Computed values

Task: estimate the optB88-vdW on rev-vdW-DF2 geometries result for an ordered monolayer of the thiol C18H38S (R-SH → RS* + ½ H2, R = octadecyl) on pristine RuAl(110) (remark: not checked against measurements; r2SCAN+rVV10's magnetism here may be an artefact; a small difference, which magnifies errors).
Answer: grafting energy per additional molecule between grafting densities of 3.19 and 3.99 nm⁻² (negative = favourable) -4.4 eV and grafting energy per additional molecule between grafting densities of 3.99 and 5.32 nm⁻² (negative = favourable) -3.3 eV

Q: What does r²SCAN+rVV10 give for Sr:Hf0.5Zr0.5O2, monoclinic P21/c, with Sr on 3.12% of cation sites, compensating V_O on 1.56% and uncompensated V_O on 1.56% of O sites (zero stress, one Zr16Hf15SrO62 special quasirandom structure (SQS))?
A: The density is 7.789 g/cc and the effective polar-mode frequency is 344 cm^-1.

Task: estimate the HSE06 ΔSCF on r²SCAN geometries result for a Ca_Zr-F_i pair in baddeleyite (zirconium dioxide) (charge -3, atom: O with 3 Zr at 1.99 to 2.86 Å, 1 Ca at 2.35 Å, 1 F at 2.39 Å and 1 O at 2.43 Å, 2.3 Å from the defect) (remark: such values missed their lab check).
Answer: oxygen 1s core-electron binding energy minus its value at the same site in the defect-free lattice -1.31 eV and O 1s binding energy minus its site-averaged value in the defect-free lattice -1.56 eV

Q: What does HSE06 on r²SCAN geometries give for a Ga atom (with a share of the trapped electrons; neighbours O at 1.85, 1.90 and 1.91 Å; nearest metal Ga at 2.38 Å; 1.56 Å from the defect) at an O vacancy holding one H (charge -1; as H on metal; the missing O was bonded to 2 In and 2 Ga; nearest metals Ga at 1.6 Å, Ga at 1.7 Å, In at 2.5 Å, In at 2.9 Å and In at 3.5 Å) in amorphous In-Ga-Zn oxide (In:Ga:Zn = 3:2:1) (remark: such values missed their lab check; a learned potential made the glass; metals trap two of the electrons, and in HSE06 such forms are almost never as stable as charge +1; includes a lasting rearrangement of the glass)?
A: The gallium-71 quadrupolar coupling C_Q is 21.8 MHz and the electric field gradient asymmetry parameter is 0.56.

Task: estimate the PBEsol result for substitutional Zn on Cu sites at the (112)[1-10] symmetric tilt grain boundary of θ-phase CuAl2 (solute coverage of one atom per 0.83 nm²) (remark: not checked against measurements; the fracture surfaces are metastable).
Answer: Rice-Wang strengthening energy per solute atom (positive = strengthening, negative = embrittling), solute left at its as-cleaved site -0.21 eV

Task: estimate the LAK on r²SCAN geometries result for diamond (Fd-3m) with Te_C defects at a concentration of 5.5×10²¹ cm⁻³ (site fraction 3.12%) (neutral dopants in a periodic supercell, lattice constants fixed at the undoped r2SCAN values, 3m site symmetry, without SOC) (remark: not checked against measurements; another form is close in energy, and other methods may prefer it; its carriers are neither clearly free nor bound).
Answer: calculated centroid of the Te p-derived gap state above the VBM 3.92 eV, calculated Te p in-gap band minimum above the valence-band edge 3.64 eV, calculated top of the Te p level in the gap, above the valence band edge 4.14 eV, occupation of the Te p level between the VBM and CBM 98 % and fraction of the Te p level in the band gap residing on Te 36 %

Q: What does LAK with a full core hole on r²SCAN geometries give for the O atom (of those within 4 Å) whose 1s level changes most at an O vacancy (charge 0) in a-In–Ga–Zn–O with cation ratio In:Ga:Zn = 2:1:2 (remark: such values missed their lab check; a learned potential made the glass; some sites may ionize in a larger cell; some sites include a lasting rearrangement of the glass)?
A: The 5-site mean of the normalised first moment M1/M0 of the O K-edge XAS for absorbers bonded to 2 In, 1 Ga and 1 Zn (528–548 eV integration window, 1 eV broadening, calibrated against the measured ZnO peak) is 538.31 eV, the normalized first moment of the O K-edge XAS (528 to 548 eV, 1 eV broadening, aligned to the measured ZnO peak), averaged across the 3 sites with bonds to 1 In and 2 Ga is 538.72 eV, the O K-edge XAS onset shift vs. the same atom without the defect (mean of 27 sites) is -0.26 eV and the shift in the O K-edge onset energy relative to the same atom in the defect-free structure, lowest value among 27 sites is -1.32 eV.

Task: estimate the ωB97M-V/SMD//B3LYP-D4 result for the aqueous cleavage of the Si-O bond of Si(CH=CH2)(CH3)2-OSiH3 (a cluster model of a silylated oxide or low-k film) by H3PO4 (3 further explicit waters, etchant at 1 mol/L, direct path with no adduct) (remark: this method missed its lab check; the change with temperature is unreliable).
Answer: maximum Gibbs energy rise from the reactants or any minimum to a later transition state at 80 °C 107.5 kJ mol⁻¹, log10 k (Eyring, per bond, k in s⁻¹, 80 °C, 1 M etchant) -3.0, maximum Gibbs energy rise from the reactants or any minimum to a later transition state at 160 °C 123.3 kJ mol⁻¹ and log10 k (Eyring, per bond, k in s⁻¹, 160 °C, 1 M etchant) -1.9

Task: estimate the ωB97X-D3(BJ) result for the gas-phase protolysis Pt(CH3)2CpF + HF → Pt(CH3)CpF2 + CH4.
Answer: r_Pt–F (new bond in product 1) 1.96 Å, Mayer bond order between the newly bonded Pt and F atoms in the first product 0.68, q_Pt (Hirshfeld, product 1) 0.59 e, d(H–C) of the new bond in the second product 1.10 Å and H–C Mayer bond order in the second product (new bond) 1.00

Task: estimate the B3LYP-D4/C-PCM result for the first intermediate in the aqueous cleavage of the Ge-Ge bond of Ge(OH)-Ge at a corner of a ten-atom cage cut from germanium and capped with H, as on a (111) face (a cluster model of germanium) by HF2⁻ (3 further explicit waters, etchant at 1 mol/L, associative path; at this point: adduct).
Answer: Ge–Ge distance to the leaving group 2.536 Å, internuclear separation R(Ge–F) of the new bond 2.138 Å and angle between the newly bound group and the leaving group at the reaction center 168 deg

Q: What does harmonic transition-state theory on rev-vdW-DF2 give for Ru(acac)2(CO)2* -> Ru(acac)2(CO)* + CO* on Ru(0001), O precoverage 5.0 per nm² (1.59 nm² cell, acac: acetylacetonate) (remark: this method missed its lab check on clean surfaces' barriers; any barrier to entering the layer is left out; may be too fast, as any rise to the separated fragments isn't counted)?
A: The log10 of the reactive sticking probability at 300 °C, assuming no blocking by the layer is 0.0.

Q: What does LDA give for an AbC BaC-stacked antiparallel heterobilayer of MgCl2 on HfS2 (stacking written from the bottom layer up, anion sites capitalized, lattice mismatch fully accommodated by strain) (remark: not checked against measurements)?
A: The total energy minus that of the AbC AcB-stacked structure is 10.40 meV per unit cell, the vertical distance between the nearest atomic planes of adjacent layers is 3.008 Å, the Δφ (electrostatic potential in vacuum, above minus below) is 81.2 mV, the interlayer shear mode (SM) frequency for rigid layers is 14.7 cm^-1 and the rigid-layer compressional mode frequency is 37.7 cm^-1.

Q: What does r2SCAN give for an O atom (bonded to 2 Ga at 1.79 to 1.83 Å) in amorphous In-Ga oxide (In:Ga = 1:2) (defect-free, quenched sample 6) (remark: such values missed their lab check; a learned potential made the glass)?
A: The NQCC C_Q for ¹⁷O is 5.54 MHz and the electric field gradient asymmetry parameter is 0.53.

Task: estimate the r²SCAN+rVV10 result for Nb_4 on clean Ge(100)-p(2×2) with buckled dimers (adsorbed without reacting with the surface) (remark: this method missed its lab check; an atom lies within the surface; may include a change of the surface itself; the flat form isn't level).
Answer: flat-lying to heaped or upright conversion energy 1.47 eV

Q: What does RPBE-D3//r²SCAN+rVV10 give for SiH3(NEt2) adsorbed on Si(111), with one H on each top Si atom (not dissociated, surface concentration 0.87E14 cm-2) (remark: not checked against measurements)?
A: The E_slab+ads − E_slab − E_ads,free is -0.37 eV.

Q: What does r²SCAN+rVV10 give for polar o-HfO2 co-doped on the cation sublattice with Sr (3.12%) and Ta (6.25%) (zero external stress, single Hf29Ta2SrO64 SQS cell, concerted ferroelectric switching by O migration across the cation layers via Pbcm) (remark: this method missed its lab check; real films switch at far lower fields)?
A: The intrinsic Ec from the steepest slope of the path (forward) is 18.1 MV/cm and the intrinsic coercive field from the maximum slope of the switching path, backward is 18.8 MV/cm.

Task: estimate the rev-vdW-DF2 result for the surface reaction SiH2I2_ad → SiHI2_ad + H_ad on Si-terminated Mo3Si(110) in the presence of 5.9 coadsorbed I per nm² (slab area 1.35 × 10⁻¹⁴ cm² per cell) (remark: this method missed its lab check on clean surfaces' barriers; the layer rearranges into a higher form than its reference, and a lower one may exist).
Answer: ETS − EIS, with the adsorbed reactant as initial state 0.95 eV and reverse reaction barrier with respect to separately adsorbed products 0.38 eV

Q: What does HSE06 on r²SCAN geometries give for an O atom (bonded to 2 In and 2 Zn; 2.06 Å from the defect) at interstitial H (charge -1; as a hydroxyl; nearest metals In at 2.4 Å, In at 2.6 Å, Zn at 2.7 Å, Zn at 2.7 Å and In at 2.8 Å) in a-InZnO (In:Zn = 2:1) (remark: such values missed their lab check; a learned potential made the glass; it may ionize in a larger cell; metals trap two of the electrons, and in HSE06 such forms are almost never as stable as charge +1)?
A: The NQCC C_Q for ¹⁷O is 2.50 MHz.

Q: What does HSE06 on r²SCAN+rVV10 geometries give for Pca2₁ Hf0.75Zr0.25O2 with 6.25% Si on the cation sites (stress-free, single Hf23Zr7Si2O64 special quasirandom structure, lowest-barrier path found without constraints for polarization reversal in 32 formula units)?
A: The calculated bandgap (at the transition state) is 5.97 eV.

Task: estimate the DD-PBE0 on HSE06 geometries result for La on Hf's site next to P on Si's site in HfSiO4 (I41/amd) (charge -1, spin 1/2, about C1 symmetry, nucleus: O with 1 Si at 1.63 Å and 2 Hf at 2.11 to 2.26 Å, 3.21 Å from the atom with the most spin) (remark: this charge is never the stable one).
Answer: isotropic ¹⁷O hyperfine constant A_iso -12.8 MHz, A_dip(¹⁷O) (A∥ = A_iso + 2A_dip) -2.15 MHz, ¹⁷O CQ -2.79 MHz and spin-up minus spin-down electron count in the atom's Voronoi cell 0.026 electrons

Q: What does PBEsol give for polar orthorhombic (Pca21) HfO2 with Ca on 6.25% of the cation sites and compensating vacancies on 3.12% of the O sites (film orientation (111), biaxial strain -2%, one Hf30Ca2O62 SQS, switching path: uniform, via tetragonal) (remark: not checked against measurements; the tetragonal structure is distorted)?
A: The ferroelectric switching barrier is 51.4 meV per formula unit, the relative energy of the reversed state (initial state = 0, dopants not redistributed) is 44.9 meV per formula unit and the Ps = ΔP/2 along the c axis is 47.6 μC cm⁻².

Q: What does r²SCAN ΔSCF on r²SCAN+rVV10 geometries give for a C atom (bonded to 3 H and Si; one of 2 alike) of intact adsorbed SiMe2(NMe2)2 on bare Cu(100) (coverage 0.99 per nm²) (remark: not checked against measurements; the hole is probably overscreened in this small cell)?
A: The vacuum-referenced C 1s binding-energy shift (work function of the adsorbate-free surface added) vs. gas-phase SiMe2(NMe2)2 (C bonded to 3 H and Si) is -0.12 eV and the final-state (screening) part of the C 1s shift (relative to C bonded to 3 H and Si in gaseous SiMe2(NMe2)2, after adding the adsorbate-free surface's work function) is -1.92 eV.

Q: What does r²SCAN+rVV10 give for initially bare GaAs(110), after adsorbing 0.7 HBr per nm² (1.35 nm² cell) (remark: this method missed its lab check on level shifts)?
A: The E_HOMO of the slab's top half (vs. vacuum level) is -5.42 eV and the E_LUMO − E_vac for the upper half of the slab is -4.27 eV.

Task: estimate the r2SCAN result for an O atom (bonded to 1 Ga and 2 Zn; 2.99 Å from the defect) at an O vacancy (charge 0; the missing O was bonded to 1 Ga and 3 Zn; nearest metals Ga at 1.6 Å, Zn at 1.6 Å, Zn at 2.1 Å, Zn at 2.4 Å and Ga at 3.4 Å) in amorphous In-Ga-Zn oxide (In:Ga:Zn = 1:3:6) (remark: such values missed their lab check; a learned potential made the glass).
Answer: NQCC C_Q for ¹⁷O 4.93 MHz and electric field gradient asymmetry parameter 0.62

Task: estimate the r²SCAN+rVV10 result for a single P adatom on Mo(211) (remark: this method missed its lab check on barriers; the slab's magnetism may be an artefact).
Answer: adatom migration barrier for hopping in the most favorable direction 0.625 eV and hopping diffusion barrier along the second easiest direction 1.345 eV

Q: What does rev-vdW-DF2 give for the band of the symmetric C-H stretch of CH3 bonded to N (4 modes per cell) at the reacting site after the step O-Mo(NMe2)3* → O-MoH(NMe2)2* + MeN=CH2 (earlier: Mo(NMe2)4 binds at O-H and loses NMe2 as HNMe2) on Q³ α-cristobalite SiO2(101) surface (4.9 SiOH nm⁻²) (computational cell 1.6 nm² in area) (remark: not checked against measurements; the product may have lower forms)?
A: The out-of-plane IR intensity per cell is 79 km/mol.

Task: estimate the HSE06 result for a Ca_Ga-Sc_Ga pair in gallium(III) nitride (GaN) (charge 0, spin 1/2, about C1 symmetry, nucleus: Ga with 4 N at 1.92 to 1.99 Å, 1.99 Å from the atom with the most spin).
Answer: nuclear quadrupole coupling constant (NQCC) of gallium-69 26.6 MHz, asymmetry parameter η 0.33, spin-up minus spin-down electron count in the atom's Voronoi cell -0.005 electrons, spin-up minus spin-down s occupation in the atom's PAW sphere -0.005 electrons, p contribution to the site's PAW-sphere spin magnetisation -0.011 electrons and atomic d spin population ρd (PAW sphere) 0.009 electrons

Task: estimate the BEEF-vdW on rev-vdW-DF2 geometries result for an ordered monolayer of the carboxylic acid C7H5F9O2 (R-COOH → RCOO* + ½ H2, R = 1H,1H,2H,2H-perfluorohexyl) on bare TiN(100) (remark: this kind of calculation missed its lab check).
Answer: optimal packing density among 2.8, 3.2 and 3.74 (lowest energy per molecule) 3.74 molecules/nm²

Q: What does rev-vdW-DF2 give for the reaction SiF3N(CH3)2* → SiF2N(CH3)2* + F* on Si-terminated ZrSi2(021) (axes c < a < b)?
A: The TS Si···F distance (bond cleavage) is 1.72 Å, the imaginary frequency of the transition state (magnitude, rigid slab) is 95 cm^-1, the transition-state net Bader charge of the adsorbate is -0.29 e and the ZPE correction to Ea,fwd is -0.04 eV.

Task: estimate the r²SCAN+rVV10 result for the reaction F(g) → F(surface) on initially bare Rh(111), after adsorbing 4.0 F per nm² (0.75 nm² cell) (remark: this method missed its lab check; r2SCAN+rVV10's magnetism here may be an artefact).
Answer: mean energy change of the reaction on going from zero to this coverage -3.74 eV

Task: estimate the HSE06 result for Y_Zn in Mg1 Se8 Zn7 (F-43m, #216) (ordered alloy, Wyckoff 4b, NN: 4 Se, d_avg = 2.47 Å, Δμi = 0 vs. pure elements) (remark: a hybrid suits this metal reservoir poorly; not checked against measurements).
Answer: energy of defect formation with the Fermi level at the gap centre -1.91 eV, most stable charge state with the Fermi level at midgap 1 e and formation energy E_f of the defect with charge +1 for a Fermi level at the top of the valence band -3.15 eV

Q: What does r2SCAN give for an O atom (bonded to 3 In; 3.16 Å from the defect) at an O vacancy (charge 0; the missing O was bonded to 3 In; nearest metals In at 1.6 Å, In at 1.7 Å, In at 2.0 Å and In at 3.8 Å) in a-InZnO (In:Zn = 5:1) (remark: not checked against measurements; a learned potential made the glass; with the core hole its sign may differ)?
A: The initial-state ΔBE(O 1s) vs. the O mean in the defect-free film is -0.21 eV and the ΔEB(O 1s, initial state) with respect to the same site in the defect-free cell is 0.10 eV.